Computed values

Ca2Sr2SiGe in P-4m2, at 3 GPa by r2SCAN meta-GGA → mean atomic volume 31.5 A^3/atom
MgC2 in P42/mnm, +0.8% biaxial strain in the (001) plane by DD-RSH-CAM → calculated direct gap E_g,dir 4.901 eV, median of the energy distribution of optical transitions 8.949 eV